First-principles data

| Formula | Symmetry | Functional | Remark | Highest optical phonon frequency at Γ [cm⁻¹] |
|---|---|---|---|---|
| AgNb<sub>8</sub> | I4/mmm, #139 | GGA-PBEsol | without LO-TO splitting | 227 |
| ordered BaI<sub>1.5</sub>Br<sub>0.5</sub> | P-3m1, #164 | SevenNet-0 (machine-learned potential) | without LO-TO splitting | 106 |
| CuYSi | P4/nmm, #129 | PET-OMat-S (machine-learned potential) | without LO-TO splitting | 293 |
| AgCu4Sn | F-43m | DFT-LDA | without LO-TO splitting | 344 |